InGaZnO4 in a low-density amorphous state at 4.75 g/cm³, Zn atom (bonded to 4 O at 1.89 to 2.14 Å), pristine structure from quench run 8
functional: LAK on r²SCAN geometries
remark: such values missed their lab check; a learned potential made the glass
quadrupole coupling C_Q of ⁶⁷Zn: 31.0 MHz